DFT results

| formula | symmetry | system | functional | average lattice constant a (per host unit cell) [Å] |
|---|---|---|---|---|
| Cu | Fm-3m | ordered alloy with Y on 1 of 16 Cu sites, neutral Cu15Y cell of symmetry Im-3m | RPBE | 3.782 |